compound, system, theory, remark, E_abs for electron photoemission to the conduction band from q = -5 (vertical) [eV]
m-HfO₂, "Ir dopant on a Hf site (Ir_Hf), total spin moment of 1 μB in the -4 charge state and 0 μB in the -5 charge state, with a metastable structure in the -5 charge state", r²SCAN, one charge is never the lowest (negative U); an unsure charge correction; such energies were too low in their lab check, 1.42